Computed values

HSE predicts that LiFeI4 [P2/m, no. 10] (AFM, alternating (100) planes) (remark: doubtful: a label or description may not fit the structure that was computed) has a magnetic moment of 0.00 μB per atom.
r²SCAN gives ErAgTe2 [P-421m, no. 113] a magnetic moment of 0.75 μB per atom.